Calculated properties

Q: What does DFT (r2SCAN) give for K2B4O5(OH)4 [Pbcn]?
A: The mh* along a is 13 m_e, the effective mass of holes in the c direction is 20 m_e and the hole effective mass along b is 26 m_e.

Q: What does DFT (r2SCAN) give for ScZr5Au6 [Cm]?
A: The average net Bader charge per Sc atom is 1.67 e, the average net Bader charge per Zr atom is 1.50 e and the average net Bader charge per Au atom is -1.53 e.

Task: estimate the r2SCAN with spin–orbit coupling result for LaYSe3 [Pnma].
Answer: SOC-induced valence-band spin splitting 0.00 meV, linear spin-splitting coefficient for holes 0.00 eV Å, CB spin splitting 0.00 meV and spin-splitting coefficient αCB 0.00 eV Å

Q: What does r2SCAN+U shifted to the HSE06 gap give for LiNi2O4 [Imma]?
A: The calculated E_onset − Eg is 0.63 eV, the photon energy at which the direct absorption coefficient reaches 10 μm⁻¹ is 2.47 eV, the direct optical absorption coefficient α at λ = 589 nm is 0.00 per μm and the ideal PCE at 0.5 μm absorber thickness (direct transitions only) is 9.6 %.

Q: What does DFT (r2SCAN) give for ScFe3B2 [P6/mmm]?
A: The width of the hyperbolic region is 0.00 eV and the avg. Im ε_inter for λ from 800 to 2500 nm is 39.

Q: What does DFT (r2SCAN) give for ZrNiPt6 [C2/m]?
A: The Drude plasma frequency is 3.23 eV, the vF,rms is 2.70 ×10⁵ m/s, the bulk resistivity × electron mean free path is 14.7 ×10⁻¹⁶ Ω m², the ωp,min is 2.97 eV, the ħω_p (max) is 3.40 eV and the ρλ product along the best axis is 13.3 ×10⁻¹⁶ Ω m².

Task: estimate the r2SCAN+rVV10 result for SrIn2As2 [P21/m].
Answer: average net Bader charge per Sr atom 1.46 e, average net Bader charge per In atom 0.53 e and average net Bader charge per As atom -1.26 e

Task: estimate the DFT (r2SCAN) result for HfZrAs2Se2 [Imm2].
Answer: G 69.7 GPa, Young's modulus of elasticity 170 GPa, Poisson's ratio ν 0.22, theoretical density 7.83 g/cm^3, bulk modulus 100 GPa and AU 0.36

Task: estimate the DFT (r2SCAN) result for La3Al2 [P4/mbm].
Answer: electric field gradient (EFG) Vzz at aluminum nuclei 0.28 ×10²¹ V/m², (Vxx − Vyy)/Vzz at the Al site 0.16, Al quadrupolar coupling magnitude 1.01 MHz and highest ν_NQR(Al) 0.300 MHz

Task: estimate the r2SCAN shifted to the HSE06 gap result for FeGe4P4 [P1].
Answer: refractive index at 27° from [001] at a wavelength of 589 nm 4.38, n (λ = 589 nm, E at 8° to b) 4.52 and refractive index at 589 nm for light polarized at 47° to a 4.74

Task: estimate the DFT (r2SCAN) result for TaFe2Pd [P4/mmm].
Answer: interband part of Im ε(ω) at a photon energy of 3 eV 23 and interband part of Im ε(ω) at a photon energy of 5 eV 8.8

Q: What does r2SCAN+rVV10 give for Rb2Ge2Se5 [C2/c]?
A: The average volume of rubidium atoms by Bader partitioning is 29.3 Å3, the average volume of germanium atoms by Bader partitioning is 15.5 Å3 and the average volume of selenium atoms by Bader partitioning is 39.9 Å3.

Q: What does DFT (r2SCAN) give for Sc3Pd4Cu [R-3m]?
A: The maximum ρλ over the transport axes is 10.9 ×10⁻¹⁶ Ω m².

Q: What does DFT (r2SCAN) give for V7Co [I4/mmm]?
A: The cell volume per atom is 12.8 Å³ per atom.

Q: What does DFT (r2SCAN) give for Mg2NCl [R-3m]?
A: The cell volume per atom is 13.9 Å³ per atom.

Q: What does r2SCAN+U give for MnCr2VO6 [P1]?
A: The effective mass of electrons is 4.20 m_e.

Q: What does r2SCAN+rVV10 give for C12H16Cl5N2Sb [P-1]?
A: The electric field gradient (EFG) Vzz at antimony nuclei is -4.85 ×10²¹ V/m², the (Vxx − Vyy)/Vzz at the Sb site is 0.12, the Sb quadrupolar coupling magnitude is 63.7 MHz and the highest ν_NQR(Sb) is 19.1 MHz.

Task: estimate the DFT (r2SCAN) result for BaMgAu2Si2 [P-3m1].
Answer: incompressibility 78 GPa

Q: What does r2SCAN+rVV10 give for C3H14N2O11S2U [P2/c]?
A: The hull distance is 73 meV per atom, the E_coh is 4.41 eV atom⁻¹, the theoretical density is 3.02 g/cm^3 and the formation enthalpy with spin-orbit coupling is -1.112 eV atom⁻¹.

Q: What does DFT (r2SCAN) give for Ba3HfIr2O9 [P63/mmc]?
A: The 450 nm reflectance is 13 %, the 550 nm reflectance is 28 %, the 633 nm reflectance is 24 % and the 650 nm reflectance is 22 %.

Q: What does DFT (r2SCAN) give for Ta6Mo5Si [Immm]?
A: The cell volume per atom is 16.5 Å³ per atom.

Q: What does r2SCAN+U give for CrVO3 [P1]?
A: The maximum spin moment within an atomic sphere is 2.41 μ_B.

Q: What does DFT (r2SCAN) give for Pb2YSbO6 [C2/m]?
A: The 6s orbital population per Pb atom (occupied states) is 1.9, the centroid of the occupied Pb 6s PDOS (E_VBM = 0) is -5.70 eV, the 6p orbital population per Pb atom (occupied states) is 0.9, the centroid of the occupied Pb 6p PDOS (E_VBM = 0) is -2.88 eV, the 4d orbital population per Y atom (occupied states) is 1.3 and the centroid of the occupied Y 4d PDOS (E_VBM = 0) is -3.42 eV.

Q: What does DFT (r2SCAN) give for Mn3FeS6 [R-3]?
A: The C15 is 2.5 GPa.